Compound	Space group	Case	Method	Remark	Result
amorphous InGaZnO₄ cooled from the melt at 3 K/ps	-	O atom (neighbours Ga at 1.97 Å (which has 3 O), In at 2.20 Å (5 O), In at 2.23 Å (4 O), In at 2.37 Å (6 O); 2.64 Å from the defect) at an O vacancy (charge +1; the missing O was bonded to 1 In, 1 Ga and 2 Zn; nearest metals Ga at 1.8 Å, Zn at 1.9 Å, In at 2.5 Å, Zn at 2.8 Å and Ga at 3.6 Å)	r2SCAN meta-GGA	not checked against measurements; a learned potential made the glass; it may ionize in a larger cell; this form is never the stable one in HSE06	isotropic ¹⁷O hyperfine coupling -91.0 MHz; principal ¹⁷O hyperfine value (smallest in size) -82.0 MHz; principal ¹⁷O hyperfine value (middle in size) -83.0 MHz; principal ¹⁷O hyperfine value (largest in size) -108 MHz
SiO₂	-	recoiling O atom, alpha-quartz lattice, 180-atom simulation box at 0 K, single 17.2 eV recoil event along [1 -0.75 -0.25 0.2] from a site 2-fold coordinated by Si, 66° off head-on with a bonded neighbor, O atom 3.0 Å along and 1.4 Å off the launch line	r2SCAN molecular dynamics	may be off, as a trajectory didn't conserve energy well	distance of the struck atom from its site (at 29 fs) 2.74 Å; distance of the struck atom from its site (at 41.4 fs) 3.26 Å; distance of the struck atom from its site (at 64.2 fs) 3.69 Å; distance of the struck atom from its site (at 94.18 fs) 3.92 Å; distance of the struck atom from its site (at 138.39 fs) 3.64 Å; distance of the struck atom from its site (at 207.98 fs) 3.36 Å
clean Mo(110) surface	-	reaction C4H10N* → C4H9* + HN* at a full inhibitor layer of butylamine (bound by BuNH2 → C4H10N* + ½ H2; 5.9 per nm²), 1.54 nm² supercell	transition-state theory on r2SCAN+rVV10	this method missed its lab check on layers' densities and losses; the products may lie far above their lowest places; with estimated vibrations	log10 of the reverse rate constant in s⁻¹ (250 °C) -2.6
L12 Al₃Sc	-	Ga(Al)	RPBE	not checked against measurements	lowest principal value of the elastic dipole (positive if it expands the crystal) -0.2 eV; middle principal value of the elastic dipole (positive if it expands the crystal) -0.2 eV; highest principal value of the elastic dipole (positive if it expands the crystal) 0.1 eV
bare Ru(0001)	-	reaction Ru(chd)(CO)3 → C9H7O3Ru* + H* (by C-H scission; Ru(chd)(CO)3 = tricarbonyl(1,3-cyclohexadiene)ruthenium) at a full inhibitor layer of acetic acid (bound by AcOH → C2H3O2* + ½ H2; 7.6 per nm²), 1.57 nm² cell, gas at 10 Pa	transition-state theory on optB88-vdW//r2SCAN+rVV10	not checked against measurements; a surface atom is drawn up, over an unknown barrier; from a constrained structure, not a true saddle; the inhibitors move aside, over an unknown barrier; with estimated vibrations	log10 of the rate constant of the reaction from the adsorbed state in s⁻¹ (250 °C) -43.4
4H-SiC	P6₃mc, hexagonal	Oᵢ, 4H structure, charge state -2, orientationally averaged, electron-phonon scattering not included	r2SCAN + T-matrix and Boltzmann transport	this method missed its lab check on dopants that give free carriers; the defect's scattering is probably a little low	threshold defect concentration (lowering the lattice thermal conductivity at 300 K by 10%) 1.3e+19 cm⁻³; threshold defect concentration (lowering the lattice thermal conductivity at 300 K by 50%) 2e+20 cm⁻³
unmodified HfO₂(1̄11) in the monoclinic phase	-	ordered monolayer of the alcohol C10H5F17O (R-OH → RO* + H*, R = 1H,1H,2H,2H-perfluorodecyl, H* on a surface anion), 3.44 molecules/nm², 3 per cell	r2SCAN+rVV10 on rev-vdW-DF2 geometries	this kind of calculation missed its lab check; such changes were mostly too negative; protons moved, so the layer isn't quite the equation's product	change in work function on coating (the step in the vacuum level, with no band bending) 0.14 eV
Si	-	In(Si)–In(Si) center, charge -1, spin 1/2, about D3d symmetry, nucleus: Si with 4 Si at 2.34 to 2.37 Å, 3.71 Å from the atom with the most spin, mean of 6 alike	HSE06 hybrid DFT	the isotropic part lacks core polarization	principal ²⁹Si hyperfine value (smallest in size) -15.2 MHz; principal ²⁹Si hyperfine value (middle in size) -15.9 MHz; principal ²⁹Si hyperfine value (largest in size) -24.4 MHz
Si₃N₄ glass	-	one H2 molecule, static, min.-energy site, 1 cell, d(center–nearest atom) = 2.55 Å in pristine glass, min. contact d(H···N) = 2.20 Å	r2SCAN+rVV10	a learned potential made the glass; for the intact gas, which may also react with the glass	harmonic wavenumber of the guest with the glass held still (highest mode) 4200 cm-1; harmonic wavenumber of the guest with the glass held still (2nd highest mode) 650 cm-1; harmonic wavenumber of the guest with the glass held still (3rd highest mode) 610 cm-1; harmonic wavenumber of the guest with the glass held still (4th highest mode) 510 cm-1; harmonic wavenumber of the guest with the glass held still (5th highest mode) 420 cm-1; harmonic wavenumber of the guest with the glass held still (6th highest mode) 270 cm-1
amorphous Al2O3 with 7.2 OH per nm²	-	chlorotrimethylsilane adsorbed, 1.11 nm² cell	r2SCAN+rVV10	one patch of a glass that a learned potential made; the slab has a lower form	change in the cell's dipole moment on adsorption (positive if its positive end points outward) 0.01 e Å; zero-point correction to the adsorption energy 0.03 eV; harmonic entropy of adsorption (250 °C, 1 bar) -159 J/(mol K)
bixbyite-type Y₂O₃(111) with 3.1 HCl per nm² adsorbed on the clean surface	-	reaction HCl(g) → HCl(surface, split or whole), 1.94 nm² surface cell	RPA@PBEsol//r2SCAN+rVV10	not checked against measurements; a rebuilt layer, which a real surface needn't reach	mean reaction energy (from zero up to this coverage) -2.71 eV
aqueous reaction H2O2 + H16Si10 (SMILES [SiH2]1[SiH]2[SiH2][SiH]3[SiH2][SiH]1[SiH2][SiH]([SiH2]2)[SiH2]3) → H2O + H16OSi10 (SMILES O1[SiH2][SiH]2[SiH2][SiH]3[SiH2][SiH]1[SiH2][SiH]([SiH2]2)[SiH2]3)	-	1 mol dm⁻³ in pure water, undissociated forms, no explicit solvent	LC-ωPBE-D3(BJ)/SMD//B3LYP-D4	checked against only a few measurements	Gibbs energy of reaction at 25 °C -452.1 kJ/mol
tetragonal P42/nmc phase of ZrO₂ with Y (12.5% of cation sites) and Ge (6.25% of cation sites), charge-balanced by vacancies on 3.12% of the O sublattice	-	fully relaxed, single Zr₂₆Y₄Ge₂O₆₂ SQS	DFT-LDA	not checked against measurements	calculated band gap (counting any defect levels) 4.0 eV
amorphous In-Ga-Zn oxide (In:Ga:Zn = 10:1:1)	-	In atom (neighbours O at 2.10, 2.10, 2.12, 2.18 and 2.25 Å; H at 2.44 Å; nearest metal Ga at 3.25 Å; 2.44 Å from the defect) at interstitial H (charge 0; as H on metal; nearest metals Zn at 1.8 Å, In at 2.4 Å, Ga at 2.7 Å, In at 3.0 Å and Ga at 3.1 Å)	HSE06 on r2SCAN geometries	a learned potential made the glass; this form is never the stable one in HSE06	net s spin on the atom (in its PAW sphere) -0.005 electrons; net p spin on the atom (in its PAW sphere) -0.004 electrons; net d spin on the atom (in its PAW sphere) 0.002 electrons
an isolated pair of neutral Kr and Zr atoms	-	lowest electronic state found, head-on collision, by centre-of-mass energy	scalar-relativistic PBE0	not checked against measurements	distance of closest approach (at 1000 eV) 0.633 Å; distance of closest approach (at 3000 eV) 0.4542 Å
Cl⁺ fragment ion production via e⁻ + GaHCl → GaH + Cl⁺ + 2e⁻ in the gas phase	-	-	ωB97M-V//ωB97X-D3(BJ)	not checked against measurements	thermochemical threshold energy at 0 K 15.86 eV
isolated neutral Be–Au atom pair	-	head-on approach along the lowest potential curve found, at the stated c.m. energy	scalar-relativistic ωB97M-V	not checked against measurements	distance of closest approach (at 1000 eV) 0.3969 Å; distance of closest approach (at 3000 eV) 0.254 Å
RuAl	Pm-3m	in compression along [111], other stresses relaxed	r2SCAN meta-GGA	-	distance between the Ru-Al neighbours that the load stretches most (at 10% compressive strain) 2.612 Å
gas-phase reaction Si(CH3)3(OCH3) + Si(OH)3(Si(OH)3) → Si(CH3)3(Si(OH)3) + Si(OH)3(OCH3)	-	second reactant: a molecular model of an oxygen vacancy, which is an Si-Si bond; surface modeled: silica	transition-state theory with Eckart tunneling on ωB97M-V//ωB97X-D3(BJ)	not checked against measurements	log10 of the reaction probability per collision (100 °C, high-pressure limit) -26.0; log10 of the reaction probability per collision (200 °C, high-pressure limit) -22.2; log10 of the reaction probability per collision (300 °C, high-pressure limit) -19.8; log10 of the reaction probability per collision (400 °C, high-pressure limit) -18.1